Q: What does ωB97M-V//ωB97X-D3(BJ) give for gaseous Rh(dmae) (name: (2-dimethylaminoethoxo)rhodium) (remark: a ground state's spin is unsure)?
A: The Rh(5s) character of the attached electron's orbital at the anion's equilibrium geometry is 72 %, the fraction of the relaxed anion's excess-electron orbital outside the occupied free-atom shells is 20 % and the r.m.s. radius of the attached electron's orbital in the geometry-optimised anion is 2.6 Å.

Task: estimate the ωB97M-V//ωB97X-D3(BJ) result for gaseous RhMe(CO) (name: carbonyl(methyl)rhodium).
Answer: Rh(5s) character of the attached electron's orbital at the anion's equilibrium geometry 43 %, Rh(4d) character of the attached electron's orbital at the anion's equilibrium geometry 41 %, C(2p) character of the attached electron's orbital at the anion's equilibrium geometry 14 % and r.m.s. radius of the attached electron's orbital in the geometry-optimised anion 1.8 Å